Calculated properties

baddeleyite (ZrO<sub>2</sub>), substitutional Au on the Zr site (AuZr), charge 0, spin 1/2, about C1 symmetry, nucleus: Zr with 7 O at 2.08 to 2.18 Å, 2.08 Å from the atom with the most spin / HSE06 (remark: this charge is never the stable one; the isotropic part is numerically unsure by about 3 MHz; the isotropic part lacks core polarization) / isotropic ⁹¹Zr hyperfine coupling a: 13.6 MHz